{"formula": "hydrogen-terminated silicon (100)-(2×1) with singly capped dimer atoms and 0.8 × 10¹⁴ cm⁻² of chlorine in place of hydrogen", "case": "recoil ejection of Cl from the surface, 1.18 nm² slab at 0 K, outermost Cl launched along the outward normal, 1 bond to substrate Si", "xc": "r2SCAN+rVV10 on r2SCAN geometries", "remark": "the same calculation in r2SCAN missed its lab check on differences between elements' cohesive energies", "unrelaxed removal energy of neutral Cl (all atoms fixed) [eV]": 4.23}